First-principles data

DFT-PBE predicts that a sheet of MnBr2 (+0.5% biaxial strain in its plane) has an EA of 4.43 eV.

DFT (r2SCAN) gives a sheet of Mo2 Se1 Te3 (uniaxial strain of -0.5% parallel to the shortest primitive vector) (remark: doubtful) an EA of 4.03 eV.